First-principles data

[HSE06 on r²SCAN geometries] amorphous In-Ga-Zn oxide (In:Ga:Zn = 3:2:1), Ga atom (bonded to 4 O at 1.82 to 1.83 Å), defect-free, quenched sample 8 (remark: such values missed their lab check; a learned potential made the glass): quadrupole interaction constant C_Q of the ⁷¹Ga nucleus = 10.3 MHz
[HSE06 on r²SCAN geometries] amorphous indium gallium oxide with an atomic In:Ga ratio of 1:2, Ga atom (bonded to 5 O at 1.83 to 2.11 Å), defect-free, melt-quenched sample 6 (remark: such values missed their lab check; a learned potential made the glass): quadrupole interaction constant C_Q of the ⁷¹Ga nucleus = -27.0 MHz
[r²SCAN] amorphous gallium zinc oxide with an atomic Ga:Zn ratio of 5:1, Ga atom (bonded to 4 O at 1.85 to 1.86 Å), defect-free, melt-quenched sample 7 (remark: such values missed their lab check; a learned potential made the glass): quadrupole interaction constant C_Q of the ⁷¹Ga nucleus = -9.4 MHz, EFG tensor asymmetry = 0.69
[r²SCAN] amorphous indium gallium oxide with an atomic In:Ga ratio of 1:5, Ga atom (bonded to 4 O at 1.81 to 1.91 Å), defect-free, melt-quenched sample 4 (remark: such values missed their lab check; a learned potential made the glass): quadrupole interaction constant C_Q of the ⁷¹Ga nucleus = -22.0 MHz, EFG tensor asymmetry = 0.83
[r²SCAN] amorphous Ga2O3, Ga atom (bonded to 4 O; 3.80 Å from the defect) at an O vacancy (charge 0; the missing O was bonded to 3 Ga; nearest metals Ga at 1.4 Å, Ga at 1.5 Å, Ga at 2.3 Å, Ga at 3.3 Å and Ga at 3.3 Å) (remark: such values missed their lab check; a learned potential made the glass): quadrupole interaction constant C_Q of the ⁷¹Ga nucleus = -17.8 MHz, EFG tensor asymmetry = 0.82
[HSE06 on r²SCAN geometries] amorphous 1:4:1 indium-gallium-zinc oxide, Ga atom (bonded to 5 O at 1.87 to 2.05 Å), defect-free, melt-quenched sample 5 (remark: such values missed their lab check; a learned potential made the glass; the sign means little, as η is near 1): quadrupole interaction constant C_Q of the ⁷¹Ga nucleus = -5.6 MHz
[HSE06 on r²SCAN geometries] amorphous Ga-Zn oxide (Ga:Zn = 2:1), Ga atom (bonded to 4 O; 3.48 Å from the defect) at interstitial H (charge -1; as a hydroxyl; nearest metals Ga at 2.4 Å, Ga at 2.4 Å, Ga at 2.7 Å, Zn at 2.8 Å and Ga at 3.1 Å) (remark: such values missed their lab check; a learned potential made the glass; metals trap two of the electrons; includes a lasting rearrangement of the glass): quadrupole interaction constant C_Q of the ⁷¹Ga nucleus = 12.4 MHz